Calculated properties

Crystal	Symmetry	Case	Functional	Change in the relaxation volume on pairing [Å³]	Largest displacement of a host atom [Å]	Bader charge of Cu [e]	Shortest Cu-Ru distance [Å]	Displacement of Cu off the lattice site [Å]	Bader charge of F [e]
elemental ruthenium (Ru)	P63/mmc	Cu-F complex (substitutional Cu and off-center substitutional F on two Ru sites), supercell of 96 sites, pair distance 3.57 Å, ideal sites 4.27 Å apart, 3 shared host neighbours, F with 3 neighbouring Ru	r2SCAN meta-GGA	-0.2	0.05	0.06	2.64	0.00	-0.67